First-principles data

crystal  space group  system  functional  remark  result
NH2NH adsorbed on the MeCp-precovered Rh(111) surface (1.9 MeCp/nm²)  -  periodic surface cell of 1.57 square nanometres  optB88-vdW//rev-vdW-DF2  the same calculation in rev-vdW-DF2 missed its lab check on clean surfaces  formation energy (against NH3(g) and H2(g)) 0.82 eV
rearranged form of fluorinated α-Al2O3(1-102), with terminal F and bridging F, after adsorbing 6.6 HF per nm²  -  in-plane supercell area: 1.22 nm2  r²SCAN+rVV10  a rebuilt layer, which a real surface needn't reach; from a provisional projection  mean ICOHP of the intact back bonds to Al before the modification (surface O bonded to 1 H of the added atoms) -6.17 eV; mean ICOHP of the intact back bonds to Al after the modification (surface O bonded to 1 H of the added atoms) -4.73 eV
Al7BN8  Cm  Nb on B's site, an ordered alloy  r²SCAN with HSE06 band edges  -  zero phonon line (hole capture at charge +1) 2.60 eV; relaxation energy (hole capture at charge +1) 0.76 eV; mean phonon energy (hole capture at charge +1) 85 meV; lower bound on the Huang Rhys factor (hole capture at charge +1) 9.0; classical barrier to nonradiative capture (hole capture at charge +1) 1.10 eV; emission width at 300 K (hole capture at charge +1) 0.62 eV
the reaction Si3H8* → SiH3SiHSiH3* + H* on Si-terminated MnP-type RhSi(011) (axes b < a < c) precovered with 12.6 Si per nm²  -  1.58 nm² cell  r²SCAN+rVV10//rev-vdW-DF2  the same calculation in rev-vdW-DF2 missed its lab check on clean surfaces' barriers; the search may have missed a lower arrangement of the layer; the clean surface was searched harder than the layer; it binds differently on the clean surface  energy of the transition state less that on the clean surface, both relative to the gas -0.02 eV
monoclinic HfO2  -  In_{Hf}-Nb_{Hf} pair, charge -1, spin 1/2, about C1 symmetry, nucleus: Hf with 7 O at 2.05 to 2.25 Å, 3.3 Å from the atom with the most spin  PBEsol on HSE06 geometries  -  net spin on the atom (in its Voronoi cell) 0.001 electrons
clean (110)-oriented InAs surface  -  reaction Mg (adatom) + In (top layer) → Mg (top layer) + In (adatom) (incorporation of an adatom), 1.57 nm² simulation cell  r²SCAN+rVV10  includes a rearrangement of the surface  Bader charge of the Mg atom (as an adatom) 1.55 e; Bader charge of the Mg atom (in the top layer) 1.55 e
cubic CoSi  P213  suspended (110)-oriented film, 0.62 nm in thickness,, 12-layer slab, both surfaces Si-terminated, cut 0.58 Å above the underlying Co/Si layer, 3.7 F atoms/nm² ordered on the upper surface only, T = 300 K, transport along [1-10]  r2SCAN meta-GGA  not checked against measurements; magnetic here, unlike the bulk, perhaps spuriously; functionals differ widely on its moments; very sensitive to the Fermi level  ballistic conductance per width 0.822 G₀/nm; ballistic conductance per cross-sectional area 0.103 ×10¹⁵ S/m²; ratio to the bulk's ballistic conductance per area 1.56; ratio to the bulk's conductivity (at the same constant relaxation time) 2.81; share of the ballistic conductance in the majority spin channel 99 %; ratio to the clean film's ballistic conductance (along the same crystal direction) 0.636
(101)-oriented alpha-cristobalite SiO2 with a silanol number of 4.9 OH/nm2 (all single silanols)  -  reaction O-AlEt2* + N2O → O-AlEt(OEt)* + N2 (oxidant's insertion; following O-H* + AlEt3 → O-AlEt2* + C2H6; the grafted Al is bonded to one O and one OH of the surface), computational cell spanning 1.63 nm^2  HSE06-D3(BJ)//r²SCAN+rVV10  -  theoretical gap of the thin slab with its surface states (before the step) 5.11 eV; highest occupied level of the slab (before the step, relative to vacuum) -6.53 eV; lowest unoccupied level of the slab (before the step, relative to vacuum) -1.42 eV; theoretical gap of the thin slab with its surface states (at the transition state) 2.68 eV; theoretical gap of the thin slab with its surface states (after the step, with any gaseous product gone) 5.70 eV; highest occupied level of the slab (after the step, with any gaseous product gone, relative to vacuum) -7.04 eV
the reaction Ni(Me-amd)2* → Ni(CH3NC(CH3)NCH2)(Me-amd)* + H* on Ni/Si-terminated NiSi(111) precovered with 7.8 Ni per nm²  -  1.54 nm² cell, Me-amd: N,N'-dimethylacetamidinate  rev-vdW-DF2  this method missed its lab check on clean surfaces' barriers; the surface itself rearranges  activation barrier from the adsorbed reactant 0.74 eV; energy of the transition state relative to the gas-phase reactant -4.01 eV; energy of the transition state less that on the clean surface, both relative to the gas -0.54 eV
rhombohedral AlLaO3  R-3c  Sr_{La}, total magnetization (μB): 1 for q = 0, 0 for q = -1  HISS  this method missed its lab check  transition level above valence band (0/-1) 0.59 eV; transition level below conduction band (0/-1) 5.57 eV
amorphous In-Zn-O with In:Zn = 5:1  -  O atom (bonded to 3 In and 1 Zn; 3.45 Å from the defect) at an O vacancy (charge 0; the missing O was bonded to 2 In and 1 Zn; nearest metals Zn at 1.7 Å, In at 2.1 Å, In at 2.5 Å, Zn at 2.7 Å and In at 3.0 Å)  LAK on r²SCAN geometries  such values missed their lab check; a learned potential made the glass; it may ionize in a larger cell  quadrupole coupling C_Q of ¹⁷O 5.21 MHz
a free-standing (100) film of 6 cation layers cut from polar orthorhombic (Pca21) Hf0.5Zr0.5O2  -  polar axis c, Hf and Zr in alternate planes, 1×2 cell, bare, doped with 1 Ca for Hf and 1 O vacancy per 51 Å² cell, dopants in the middle layers  r²SCAN on r²SCAN+rVV10 geometries  not checked against measurements; the doped film is only metastable; includes a rearrangement of a face  solution energy (taking up rock-salt CaO and giving off monoclinic HfO2) 1.190 eV per Ca
zinc-blende SiGe  F-43m  interstitial H next to interstitial O, an ordered alloy, net spin 0 μB at charge +1 and 1 μB at charge 0, in a metastable form at charge +1  HISS  one charge is never the lowest (negative U); such values missed their lab check  vertical emission energy if radiative (electron capture at charge +1) 0.15 eV; vertical photoionization energy (electron release from charge 0) 1.28 eV; vertical emission energy if radiative (hole capture at charge 0) 0.08 eV; vertical photoionization energy (hole release from charge +1) 1.21 eV
amorphous In-Zn-O with In:Zn = 1:2  -  O atom (bonded to 1 In and 3 Zn; 3.17 Å from the defect) at interstitial H (charge -1; as a hydroxyl; nearest metals Zn at 2.2 Å, Zn at 2.5 Å, Zn at 2.6 Å, In at 2.8 Å and In at 2.9 Å)  HSE06 on r²SCAN geometries  such values missed their lab check; a learned potential made the glass; it may ionize in a larger cell; metals trap two of the electrons, and in HSE06 such forms are almost never as stable as charge +1  quadrupole coupling C_Q of ¹⁷O 3.86 MHz
tetragonal Ti2CN  I41/amd  vacancy-assisted gold migration, ordered-alloy cell, substitutional defect at Ti as a complex with a Ti monovacancy  r2SCAN meta-GGA  -  Bader charge of Au (in the lowest state) -0.37 e; magnetic moment of Au (in the lowest state) 0 μB; relaxation volume (in the lowest state) 4.7 Å³; shortest Au-C distance (in the lowest state) 2.26 Å; shortest Au-N distance (in the lowest state) 2.41 Å; shortest Au-Ti distance (in the lowest state) 2.62 Å
cubic InP  F-43m  Ti_In at the In core of the 90° Shockley partial dislocation, Burgers vector 1/6⟨112⟩, line along ⟨110⟩, glide plane (111), core structure: glide set, with the double-period reconstruction, one defect per 16.7 Å of line  r2SCAN meta-GGA  not checked against measurements  transition level above the bulk valence band (+1/0, in the bulk) 0.66 eV
SiO2 on 4H-SiC(0001) and (000-1)  -  Si atom (bonded to 2 O at 1.59 to 1.67 Å, 1 C at 2.02 Å and 1 Si at 2.63 Å; 1.4 Å from the defect's centre; 1.5 Å into the amorphous SiO2 from the interface at the C face (000-1) of 4H-SiC) at an O vacancy (charge 0; 2.5 Å into the amorphous SiO2 from the interface at the C face (000-1) of 4H-SiC) in a stack  r²SCAN ΔSCF on HSE06 geometries  atoms' shifts narrowly missed their lab check; one small model of the interface; the frozen core made Si's shifts 12% too large in test molecules  core-level Si 2p binding-energy shift (relative to the same atom without the defect) -0.46 eV
rhombohedral Bi2Se3  R-3m  B_{Se}, site 3a, first coordination shell 6 × Bi, average site–Bi distance 3.07 Å  DD-RSH-CAM  -  distance from the B atom to its nearest neighbour, Se (charge +5) 2.08 Å; displacement of the B atom from the lattice site (charge +5) 4.27 Å; distance from the B atom to its nearest neighbour, Se (charge +3) 2.07 Å; displacement of the B atom from the lattice site (charge +3) 4.21 Å; distance from the B atom to its nearest neighbour, Bi (charge -3) 2.63 Å; displacement of the B atom from the lattice site (charge -3) 0.00 Å
TS2 of Si–Si bond oxidation by HO2⁻(aq), SiH(SiH3)2–SiH3 silicon model cluster  -  no further explicit waters, etchant at 1 mol/L, multistep oxidation; at this point: Si-O forms, Si-Si breaks and O-O breaks  B3LYP-D4/C-PCM  -  Si-Si distance (bond to the leaving group) 2.499 Å; magnitude of the imaginary frequency 334 cm-1
the gas-phase ligand exchange GaF3 + Si(CH3)3(N(CH3)2) → Ga(N(CH3)2)F2 + SiF(CH3)3  -  -  ωB97M-V//ωB97X-D3(BJ)  not checked against measurements  reaction enthalpy at 298 K -75.1 kJ/mol; Gibbs energy of reaction at 100 °C and 1 bar -76.2 kJ/mol; Gibbs energy of reaction at 200 °C and 1 bar -76.5 kJ/mol; Gibbs energy of reaction at 300 °C and 1 bar -76.8 kJ/mol; Gibbs energy of reaction at 400 °C and 1 bar -77.1 kJ/mol
gaseous Rh(PH3)  -  name: (phosphine)rhodium  G0W0@ωB97X-D3(BJ)//ωB97X-D3(BJ)  not checked against measurements  binding energy of occupied level 7 (counted from the highest, with levels of like energy grouped) 13.7 eV; binding energy of occupied level 8 (counted from the highest, with levels of like energy grouped) 20.9 eV
orthorhombic Ni2Si  Pnma  solute Re atoms, rich limits from the elemental reference phases or the onset of spontaneous vacancy formation, neglecting secondary compound phases  PBEsol on r²SCAN geometries  the same calculation in r2SCAN missed its lab check  equilibrium activation energy of diffusion by Ni vacancies, from its most stable site (Ni-rich) 2.91 eV; equilibrium activation energy of diffusion by Ni vacancies, from its most stable site (Si-rich) 1.97 eV
ordered Hf0.5Zr0.5O2  Pc  Ta_{Hf}-V_{Hf} pair, polar orthorhombic phase, alternating Hf/Zr (001) layers, charge state -1  r2SCAN meta-GGA  -  Bader charge of O (one atom 3.8 Å from the defect's centre) -1.31 e; Bader charge of Hf (one atom 4.1 Å from the defect's centre) 2.65 e; Bader charge of O (one atom 4.8 Å from the defect's centre) -1.32 e; Bader charge of Zr (one atom 4.9 Å from the defect's centre) 2.64 e; Bader charge of Hf (one atom 5.6 Å from the defect's centre) 2.61 e
cubic SiC  F-43m  Sn substituting for Si at the Si-core Lomer edge dislocation, Burgers vector 1/2⟨110⟩, line along ⟨110⟩, glide plane (001), core structure: 5/7 ring, one defect per 12.3 Å of line  r2SCAN meta-GGA  the crystal between the cell's cores is strongly sheared  distance from Sn to its nearest atom (at the core, charge 0) 2.16 Å; Löwdin charge of Sn (at the core, charge 0) 0.99 e; distance of its best site from the core's centre (charge 0) 2.4 Å; excess Voronoi volume of its best site in the clean core (charge 0) 12.6 %
single Si atom on free-standing h-BN (monolayer), divacancy  -  -  r²SCAN+rVV10  a trap on the path costs more to leave; only between two bound sites, not for getting free; leaving the opening costs more  zero-point correction to the barrier to pass through the sheet from where it lands -0.01 eV
fivefold site on the (01-12) surface of GaF3  -  ligand transfer F* + AlCl3 → Cl* + AlFCl2, which hands Cl to a top Ga atom (originally bonded to 5 F), in-plane supercell area: 2.01 nm2  HSE06-D3(BJ)//r²SCAN+rVV10  not checked against measurements  energy of the most strongly bound state found (relative to the separated reactants) -2.98 eV
single Pt adatom at a type-A step edge (square microfacet) of Cu(111)  -  -  RPBE  the same calculation in r2SCAN+rVV10 missed its lab check on barriers; the adatom is metastable, as it's lower once it enters or rearranges the surface  hopping barrier on the upper terrace 0.077 eV; hopping barrier along the step's foot 0.472 eV; barrier for descending the step by a hop, from its upper edge 0.908 eV; Ehrlich-Schwoebel barrier by a hop (descent saddle less terrace saddle) 0.691 eV; barrier for descending the step by exchange, from its upper edge 0.132 eV; Ehrlich-Schwoebel barrier by exchange (descent saddle less terrace saddle) -0.085 eV
amorphous In-Ga oxide (In:Ga = 1:5)  -  Ga atom (with a share of the trapped electrons; neighbours O at 1.91, 1.94, 2.09 and 2.25 Å; nearest metal Ga at 2.65 Å; 1.48 Å from the defect) at an O vacancy (charge 0; the missing O was bonded to 3 Ga; nearest metals Ga at 1.5 Å, Ga at 1.6 Å, Ga at 2.1 Å, Ga at 3.3 Å and Ga at 3.4 Å)  LAK ΔSCF on r²SCAN geometries  not checked against measurements; a learned potential made the glass  core-level Ga 2p binding-energy shift (relative to its element's mean in the defect-free film) 0.02 eV
interstitial Mg in amorphous Na2Si2O5  -  q = +2, ensemble mean over amorphous models, lowest-energy site in each  r2SCAN meta-GGA  a learned potential made the glass  Bader charge of Mg 1.75 e; net spin moment 0.0 μB
gaseous Sc(iPr)Cl2⁻  -  doublet, rearranged, anion of: dichloro(isopropyl)scandium  ωB97X-D3(BJ)  -  Hirshfeld charge on the Sc atom 0.23 e; Hirshfeld charge on each Cl atom -0.41 e; Hirshfeld spin population on the Sc atom 0.92; Hirshfeld spin population on each Cl atom 0.02
cubic diamond (C)  -  S_{C}-V_{C} pair, charge 0, atom: C with 3 C at 1.51 to 1.57 Å and 1 S at 1.95 Å, 1.9 Å from the defect  HSE06 ΔSCF on r²SCAN geometries  such values missed their lab check; one k-point can split like atoms by about 0.3 eV  core-level C 1s binding-energy shift (relative to the perfect crystal) -0.81 eV
SiH2Cl2 adsorbed on GaN(10-10), with one F on each top Ga and one H on each top N  -  coverage 1.01 per nm², intact  r²SCAN+rVV10  not checked against measurements; at best metastable, as a reacted form is lower in r2SCAN+rVV10  adsorption energy (negative if bound) -0.54 eV